- HCl-modified H-Si(110) (originally one H on each top Si, 0.8 HCl/nm² added), recoil ejection of Cl from the surface, kick along the outward normal to the Cl atom, which has 1 Cl-Si bond to the surface and lies 0.85 Å below the highest atom, 1.25 nm² cell at 0 K: PBEsol on r²SCAN geometries (remark: the same calculation in r2SCAN missed its lab check on differences between elements' cohesive energies) unrelaxed removal energy of neutral Cl (all atoms fixed) 4.41 eV
- initially bare TiN(100), then modified (N replaced by 2 O: 5.6 per nm²), recoil ejection of TiO from the surface, kick along the outward normal to the group TiO as a whole with ligands that it shared with its neighbours, which has 3 Ti-N, 2 Ti-O and 1 O-Ti bonds to the surface and whose Ti lies 1.77 Å below the highest atom, 0.71 nm² cell at 0 K: r²SCAN+rVV10 on r²SCAN geometries (remark: not checked against measurements) energy cost of removing a neutral TiO group with both fragment and surface held rigid 9.57 eV
- hydroxylated monoclinic HfO2(-111), with 2.3 terminal OH, 2.3 bridging OH and 2.3 H2O per nm², recoil ejection of H from the surface, kick along the outward normal to the H atom, which has 1 H-O bond to the surface and is outermost, 1.31 nm² cell at 0 K: r2SCAN (remark: not checked against measurements) unrelaxed removal energy of neutral H (all atoms fixed) 5.09 eV
- initially bare Al(111), then modified (added Br: 7.3 per nm²), recoil ejection of AlBr2 from the surface, kick along the outward normal to the group AlBr2 as a whole, which has 2 Al-Br bonds to the surface and whose Al lies 1.27 Å below the highest atom, 0.83 nm² cell at 0 K: RPBE on r²SCAN geometries (remark: the same calculation in r2SCAN missed its lab check on differences between elements' cohesive energies) energy cost of removing a neutral AlBr₂ group with both fragment and surface held rigid 2.49 eV